wurtzite gallium nitride (space group P63mc, hexagonal), Ga-site Na, charge -1, Cs but nearly C3v symmetry, local vibrational mode: the 3rd highest of 8, mostly of atoms other than the defect's Na; DFT (r2SCAN) (remark: may lie within the host's longitudinal optical band); modal KE fraction (N neighbour, 2.20 Å from defect Na) 0.36; mode kinetic energy fraction on N at 2.19 Å from the defect Na atom (higher value of 2 such neighbors) 0.24; proportion of the vibrational mode's kinetic energy carried by an N neighbour 2.19 Å away from the Na of the defect (lesser share of 2 such neighbours) 0.10
corundum (alumina), Al-site C adjacent to Al-site C, charge -2, Ci symmetry, local vibrational mode: the 5th highest of 5; DFT (r2SCAN); mode kinetic energy fraction on O at 1.42 Å from the defect C atom (higher value of 2 such neighbors) 0.03; proportion of the vibrational mode's kinetic energy carried by an O neighbour 1.42 Å away from the C of the defect (lesser share of 2 such neighbours) 0.03
cubic diamond (carbon), Mg at a substitutional site adjacent to the C self-interstitial, charge -2, C1 but nearly Cs symmetry, local vibrational mode: the highest of 2 found about its light atoms, mostly of atoms other than the defect's C; DFT (r2SCAN) (remark: the defect has a further local mode, which wasn't calculated); fractional contribution of a nearby carbon atom to the kinetic energy of the mode (greater of 2 such contributions) 0.55; squared amplitude of the mode's normalized mass-weighted eigenvector on one C atom 1.51 Å from the defect's C 0.15; squared amplitude of the mode's normalized mass-weighted eigenvector on one C atom 1.61 Å from the defect's C 0.14; normalised kinetic energy distribution (KED) weight of the C atom contributing less to the mode out of 2 nearby 0.13
ZrSiO4 (zirconium silicate) (space group I41/amd, tetragonal), Si-site P adjacent to a vacancy on the Zr sublattice, charge -1, C1 symmetry, local vibrational mode: the highest of 3 found about its light atoms, mainly a stretch of O-P; DFT (r2SCAN); modal KE fraction (O neighbour, 1.50 Å from defect P) 0.50; KE(defect P)/KE(mode) 0.31; modal KE fraction (O neighbour, 1.52 Å from defect P) 0.02; angle of the mode eigenvector to the crystallographic c axis at the defect's phosphorus atom 66 °
3C-gallium phosphide, P-site N adjacent to a vacancy on the Ga sublattice, charge -1, C3v symmetry, local vibrational mode: the highest of 2, 2-fold degenerate; DFT (r2SCAN) (remark: the cell may be too small); KE(defect N)/KE(mode) 0.92; fraction of the mode's kinetic energy on a Ga atom 1.93 Å from the defect's N atom (largest fraction among 3 such atoms) 0.03; mode KE fraction on one Ga at 1.93 Å from defect N (2nd highest of 3 values) 0.03; squared amplitude of the normalised mass-weighted eigenvector on a Ga atom 1.93 Å from the defect N, 3rd largest of 3 such values 0.03
2H-tungsten disulfide, S-site N adjacent to S-site N, 2H polytype, at the measured lattice, charge 0, Cs symmetry, local vibrational mode: the highest of 8, shared by the defect's N and N; DFT (r2SCAN); fractional contribution to the mode's kinetic energy from the defect's other nitrogen atom 0.47; kinetic energy distribution (KED) fraction for one of the two N atoms in the defect 0.45; angle of the mode eigenvector to the crystallographic c axis at the second of the defect's two nitrogen atoms 19 °
diamond-cubic germanium (space group Fd-3m, cubic), B at a substitutional site adjacent to O at an interstitial site, at the measured lattice, charge -1, C1 but nearly Cs symmetry, local vibrational mode: the 4th highest of 5, an asymmetric Ge-B-Ge stretch; DFT (r2SCAN); KE(defect B)/KE(mode) 0.92; mode KE fraction on one Ge at 2.18 Å from defect B (higher of 2 values) 0.03; lower of the kinetic energy distribution (KED) fractions for the 2 germanium atoms 2.18 Å from the defect's boron 0.03; angle between ⟨110⟩ and the displacement of the defect B atom 1 °
cubic aluminum arsenide, vacancy on the As sublattice adjacent to H at an interstitial site, charge 0, C2v symmetry, local vibrational mode: the 6th highest of 7, mostly of atoms other than the defect's H, in a phonon gap; DFT (r2SCAN) (remark: the cell may be too small; may depend on the cell's size and k-points); modal KE fraction (Al neighbour, 1.84 Å from defect H) 0.20; modal KE fraction (Al neighbour, 1.83 Å from defect H) 0.19; fractional contribution of a nearby aluminum atom to the kinetic energy of the mode (greater of 2 such contributions) 0.14; normalised kinetic energy distribution (KED) weight of the Al atom contributing less to the mode out of 2 nearby 0.13
wurtzite AlN (space group P63mc), Y on Al's site next to interstitial N, charge 0, Cs symmetry, local vibrational mode: the only one, mainly a stretch of N-N; DFT (r2SCAN); fraction of the mode's kinetic energy on one N atom 1.35 Å from the defect N atom 0.49; KE(defect N)/KE(mode) 0.48; angle of the mode eigenvector to the crystallographic c axis at the defect's nitrogen atom 87 °
4H-silicon carbide, Si-site Mg adjacent to a Si-on-C antisite, 4H polytype, charge +4, Cs symmetry, local vibrational mode: the highest of 2 found about its light atoms, mostly of atoms other than the defect's Si, in a phonon gap; DFT (r2SCAN) (remark: further local modes may be missing); fraction of the mode's kinetic energy on a C atom 1.97 Å from the defect's Si atom 0.53; fractional contribution to the mode's kinetic energy from one Si neighbor 2.44 Å from the defect Si (top contributor of 2 such neighbors) 0.08; mode localisation by kinetic energy fraction on the more weakly participating of 2 Si neighbours 2.44 Å from the defect's Si 0.07; mode KE fraction on one C at 1.82 Å from defect Si (higher of 2 values) 0.07; lower of the kinetic energy distribution (KED) fractions for the 2 carbon atoms 1.82 Å from the defect's silicon 0.06
α-quartz germanium dioxide (space group P3121, trigonal), vacancy on the O sublattice adjacent to H at an interstitial site, charge +1, C1 symmetry, local vibrational mode: the 2nd highest of 4, a bend or wag of H across its bond to O; DFT (r2SCAN); KE(defect H)/KE(mode) 0.92; modal KE fraction (O neighbour, 1.00 Å from defect H) 0.07; angle of the mode eigenvector to the crystallographic c axis at the defect's hydrogen atom 52 °
zinc-blende GaAs (space group F-43m), As on Ga's site next to B on Ga's site, charge +2, Cs symmetry, local vibrational mode: the highest of 3; DFT (r2SCAN); KE(defect B)/KE(mode) 0.94; mode kinetic energy fraction on As at 2.16 Å from the defect B atom (higher value of 2 such neighbors) 0.03; proportion of the vibrational mode's kinetic energy carried by an As neighbour 2.16 Å away from the B of the defect (lesser share of 2 such neighbours) 0.03; angle between ⟨110⟩ and the displacement of the defect B atom 0 °